DFT results

wurtzite GaN, As atom occupying a N lattice site neighboring a P atom occupying a N lattice site, charge +1, spin 1/2, about C1 symmetry, nucleus: Ga with 3 N at 1.92 Å and 1 As at 2.35 Å, 2.35 Å from the atom with the most spin | r2SCAN on HSE06 geometries | nuclear quadrupole coupling constant (NQCC) of gallium-69 28.6 MHz | Voronoi spin population of the atom 0.065 electrons
β-Ga₂O₃ (C2/m), Ti atom occupying a Ga lattice site neighboring a Zn atom occupying a Ga lattice site, charge +1, spin 1/2, on the Ga site with 4 O at a mean 1.84 Å and the Ga site with 6 O at a mean 2.00 Å, about C1 symmetry, nucleus: Ga with 4 O at 1.83 to 1.87 Å, 3.29 Å from the atom with the most spin | r2SCAN on HSE06 geometries | nuclear quadrupole coupling constant (NQCC) of gallium-69 19.0 MHz | Voronoi spin population of the atom -0.002 electrons